Computed values

LiH$_3$F$_4$ [R-3c] by r2SCAN shifted to the HSE06 gap → optical absorption edge at 1 μm⁻¹ (direct transitions only) 10.70 eV, theoretical absorption onset relative to the band gap 0.36 eV, optical absorption edge at 10 μm⁻¹ (direct transitions only) 11.22 eV, direct absorption coefficient at 589 nm 0.00 per μm, maximum theoretical PV efficiency for a 0.5-micrometer-thick absorber (direct absorption only) 0.0 %
cesium cerium tungsten oxide Cs$_2$CeW$_3$O$_{12}$ [R-3m] by r2SCAN shifted to the HSE06 gap → optical absorption edge at 1 μm⁻¹ (direct transitions only) 3.79 eV, theoretical absorption onset relative to the band gap 0.48 eV, optical absorption edge at 10 μm⁻¹ (direct transitions only) 4.00 eV, direct absorption coefficient at 589 nm 0.00 per μm, maximum theoretical PV efficiency for a 0.5-micrometer-thick absorber (direct absorption only) 0.5 %
TlS$_2$AtO$_8$ [C2/m] by r2SCAN shifted to the HSE06 gap → optical absorption edge at 1 μm⁻¹ (direct transitions only) 4.31 eV, theoretical absorption onset relative to the band gap 0.40 eV, optical absorption edge at 10 μm⁻¹ (direct transitions only) 4.67 eV, direct absorption coefficient at 589 nm 0.00 per μm, maximum theoretical PV efficiency for a 0.5-micrometer-thick absorber (direct absorption only) 0.0 %
PbFe$_3$(CO$_3$)$_4$ [C2] by r2SCAN+U shifted to the HSE06 gap → optical absorption edge at 1 μm⁻¹ (direct transitions only) 3.89 eV, theoretical absorption onset relative to the band gap 0.22 eV, optical absorption edge at 10 μm⁻¹ (direct transitions only) 5.56 eV, direct absorption coefficient at 589 nm 0.00 per μm, maximum theoretical PV efficiency for a 0.5-micrometer-thick absorber (direct absorption only) 0.2 %
NaAl(CN$_2$)$_2$ [Pbcn] by r2SCAN shifted to the HSE06 gap → optical absorption edge at 1 μm⁻¹ (direct transitions only) 5.45 eV, theoretical absorption onset relative to the band gap 0.51 eV, optical absorption edge at 10 μm⁻¹ (direct transitions only) 6.06 eV, direct absorption coefficient at 589 nm 0.00 per μm, maximum theoretical PV efficiency for a 0.5-micrometer-thick absorber (direct absorption only) 0.0 %
Sc$_3$TeCl$_7$ [P3m1] by r2SCAN+rVV10 shifted to the HSE06 gap → optical absorption edge at 1 μm⁻¹ (direct transitions only) 3.22 eV, theoretical absorption onset relative to the band gap 0.02 eV, optical absorption edge at 10 μm⁻¹ (direct transitions only) 3.29 eV, direct absorption coefficient at 589 nm 0.00 per μm, maximum theoretical PV efficiency for a 0.5-micrometer-thick absorber (direct absorption only) 2.7 %
CuC$_8$H$_{16}$S$_4$I [I4] by r2SCAN+rVV10 shifted to the HSE06 gap → optical absorption edge at 1 μm⁻¹ (direct transitions only) 4.04 eV, theoretical absorption onset relative to the band gap 0.13 eV, optical absorption edge at 10 μm⁻¹ (direct transitions only) 5.41 eV, direct absorption coefficient at 589 nm 0.00 per μm, maximum theoretical PV efficiency for a 0.5-micrometer-thick absorber (direct absorption only) 0.0 %
C$_{18}$H$_{30}$N$_8$NiO$_{10}$ [P-1] by r2SCAN+rVV10 shifted to the HSE06 gap → optical absorption edge at 1 μm⁻¹ (direct transitions only) 3.74 eV, theoretical absorption onset relative to the band gap 0.13 eV, optical absorption edge at 10 μm⁻¹ (direct transitions only) 3.77 eV, direct absorption coefficient at 589 nm 0.00 per μm, maximum theoretical PV efficiency for a 0.5-micrometer-thick absorber (direct absorption only) 0.5 %
PtC$_4$N$_2$H$_{16}$Cl$_6$ [Immm] by r2SCAN+rVV10 shifted to the HSE06 gap → optical absorption edge at 1 μm⁻¹ (direct transitions only) 3.85 eV, theoretical absorption onset relative to the band gap 0.26 eV, optical absorption edge at 10 μm⁻¹ (direct transitions only) 4.40 eV, direct absorption coefficient at 589 nm 0.00 per μm, maximum theoretical PV efficiency for a 0.5-micrometer-thick absorber (direct absorption only) 0.3 %
sodium strontium terbium chloride NaSrTbCl$_6$ [P-31c] by r2SCAN+rVV10 shifted to the HSE06 gap (remark: 4f levels left out) → optical absorption edge at 1 μm⁻¹ (direct transitions only) 6.76 eV, theoretical absorption onset relative to the band gap 0.19 eV, optical absorption edge at 10 μm⁻¹ (direct transitions only) 6.84 eV, direct absorption coefficient at 589 nm 0.00 per μm, maximum theoretical PV efficiency for a 0.5-micrometer-thick absorber (direct absorption only) 0.0 %
NaBa2ReN4 [P21/m] by r2SCAN shifted to the HSE06 gap → optical absorption edge at 1 μm⁻¹ (direct transitions only) 3.31 eV, theoretical absorption onset relative to the band gap 0.12 eV, optical absorption edge at 10 μm⁻¹ (direct transitions only) 3.93 eV, direct absorption coefficient at 589 nm 0.00 per μm, maximum theoretical PV efficiency for a 0.5-micrometer-thick absorber (direct absorption only) 2.1 %
C7H10O4S2 [Cc] by r2SCAN+rVV10 shifted to the HSE06 gap → optical absorption edge at 1 μm⁻¹ (direct transitions only) 4.42 eV, theoretical absorption onset relative to the band gap 0.06 eV, optical absorption edge at 10 μm⁻¹ (direct transitions only) 4.53 eV, direct absorption coefficient at 589 nm 0.00 per μm, maximum theoretical PV efficiency for a 0.5-micrometer-thick absorber (direct absorption only) 0.0 %
C$_{34}$H$_{20}$CaO$_8$ [P-1] by r2SCAN+rVV10 shifted to the HSE06 gap → optical absorption edge at 1 μm⁻¹ (direct transitions only) 3.46 eV, theoretical absorption onset relative to the band gap 0.11 eV, optical absorption edge at 10 μm⁻¹ (direct transitions only) 3.46 eV, direct absorption coefficient at 589 nm 0.00 per μm, maximum theoretical PV efficiency for a 0.5-micrometer-thick absorber (direct absorption only) 0.7 %
sodium tantalum sulfide NaTaS$_6$ [Cc] by r2SCAN shifted to the HSE06 gap → optical absorption edge at 1 μm⁻¹ (direct transitions only) 2.86 eV, theoretical absorption onset relative to the band gap 0.08 eV, optical absorption edge at 10 μm⁻¹ (direct transitions only) 3.07 eV, direct absorption coefficient at 589 nm 0.00 per μm, maximum theoretical PV efficiency for a 0.5-micrometer-thick absorber (direct absorption only) 6.0 %
magnesium sulfide MgS [R3m] by r2SCAN shifted to the HSE06 gap → optical absorption edge at 1 μm⁻¹ (direct transitions only) 4.59 eV, theoretical absorption onset relative to the band gap 0.06 eV, optical absorption edge at 10 μm⁻¹ (direct transitions only) 5.54 eV, direct absorption coefficient at 589 nm 0.00 per μm, maximum theoretical PV efficiency for a 0.5-micrometer-thick absorber (direct absorption only) 0.0 %
Sr2Bi4Ti5O18 [P1] by r2SCAN shifted to the HSE06 gap + spin-orbit coupling → optical absorption edge at 1 μm⁻¹ (direct transitions only) 4.31 eV, theoretical absorption onset relative to the band gap 0.49 eV, optical absorption edge at 10 μm⁻¹ (direct transitions only) 4.68 eV, direct absorption coefficient at 589 nm 0.00 per μm, maximum theoretical PV efficiency for a 0.5-micrometer-thick absorber (direct absorption only) 0.0 %